In₂Ga₂Al₂AsSb₅ (space group P1, no. 1) was studied in MACE-MPA-0 (machine-learned potential), where its volume equals 30.6 Å³/atom.